Computed values

Calculations on Ca2HfZrSb4 (space group P2/m, monoclinic) with MS-PBEl yield a volume of 28 Å³ per atom.

Calculations on LaAuZn2Ge (space group Imm2, orthorhombic) with PET-OMat-S (machine-learned potential) yield a volume of 20 Å³ per atom.

With GGA-PBEsol, we obtain for AgAl5 (space group Pmmm) a volume of 16 Å³ per atom.

With AM05, we obtain for Zr2Zn3In (space group Pmm2, orthorhombic) a volume of 18 Å³ per atom.